First-principles data

PBEsol+D3(BJ) gives a neutral Ga vacancy (site 7 of 8) in a sheet of Ga4Te2SeS (32-atom cell) (remark: doubtful) a WF of 5.49 eV.

r2SCAN+D4 gives the (100) surface of La5GaSe4 (space group I4/m) (19.2 Å film) a WF of 2.48 eV.

LDA gives a (10-10) film of TaAu5 (about 13 Å thick ({11-20} on the underlying hexagonal axes)) a WF of 5.39 eV.

HISS predicts that the (101) surface of NbMo4 (space group I4/m) (8.6 Å film) has a WF of 3.74 eV.

r2SCAN+D3(BJ) gives a (1 0 0)-oriented surface of tetragonal MgAg2Cu intermetallic (space group I4/mmm) (t_film = 4.0 Å) (remark: doubtful) a WF of 3.92 eV.

rev-vdW-DF2 predicts that a (100) film of CaRuSn (about 9 Å thick (on the ordered crystal's own axes)) has a WF of 3.81 eV.

PBEsol+SOC predicts that a (10-10)-oriented surface of trigonal Li3NdBi2 intermetallic (space group P-3m1) (t_film = 8.1 Å) has a WF of 3.61 eV.

HSE06 gives a (0 0 1)-oriented surface of tetragonal ZrTiGe (zirconium titanium germanide) (space group I4/mmm) (t_film = 22.3 Å) a WF of 3.26 eV.

r2SCAN+D3(BJ)-ATM predicts that a (1 0 0)-oriented surface of tetragonal KRh2P2 (potassium rhodium phosphide) (space group I4/mmm) (t_film = 7.8 Å) has a WF of 4.34 eV.

r²SCAN gives a (0001)-oriented surface of hexagonal Mn3Sn intermetallic (space group P63/mmc) (t_film = 6.4 Å) (remark: doubtful) a WF of 4.29 eV.

HSE03 predicts that a (0 0 1)-oriented surface of monoclinic Mg5Pd6Sn intermetallic (space group P2/m) (t_film = 6.6 Å) has a WF of 4.15 eV.

rev-vdW-DF2 predicts that the (110) surface of TaTcIrAl (space group F-43m) (6.5 Å film) has a WF of 4.95 eV.

PBEsol gives a (1 1 0)-oriented surface of tetragonal Ta3Au intermetallic (space group P4/mmm) (t_film = 4.8 Å) a WF of 4.59 eV.

PBEsol predicts that a (0 0 1)-oriented surface of orthorhombic NbNi4 intermetallic (space group Imma) (t_film = 12.2 Å) has a WF of 4.90 eV.

MS0 gives a (1 0 0)-oriented surface of orthorhombic Mg3Zn2 intermetallic (space group Immm) (t_film = 4.4 Å) a WF of 3.69 eV.

PBEsol predicts that a (1 0 0)-oriented surface of tetragonal CsCo2P2 (cesium cobalt phosphide) (space group I4/mmm) (t_film = 3.6 Å) has a WF of 4.12 eV.

WC gives a (1 0 0)-oriented surface of tetragonal CaRu2As2 (calcium ruthenium arsenide) (space group I4/mmm) (t_film = 4.2 Å) a WF of 4.30 eV.

LDA gives a (1 0 0)-oriented surface of monoclinic Zr5Ru intermetallic (space group C2/m) (t_film = 20.5 Å) a WF of 3.66 eV.

PBEsol predicts that the (110) surface of YAu3Ga2 (space group C2/m) (8.5 Å film) has a WF of 3.99 eV.

PBEsol gives a (11-20)-oriented surface of trigonal diiron silicide (space group P-3m1) (t_film = 3.9 Å) a WF of 4.80 eV.

r²SCAN predicts that a (100)-cut slab of ScMnSi (scandium manganese silicide) (ca. 8 Å thick, in the ordered crystal's own setting) (remark: doubtful) has a WF of 3.81 eV.

HSE06 predicts that a (1 0 0)-oriented surface of tetragonal BaMg2AgZn intermetallic (space group I4mm) (t_film = 6.8 Å) has a WF of 3.05 eV.

r²SCAN gives a (0 0 1)-oriented surface of tetragonal YRu4Sn6 intermetallic (space group I-42m) (t_film = 4.9 Å) a WF of 4.60 eV.

BEEF-vdW gives a (1 1 0)-oriented surface of monoclinic MgGa5 intermetallic (space group C2/m) (t_film = 7.3 Å) a WF of 4.05 eV.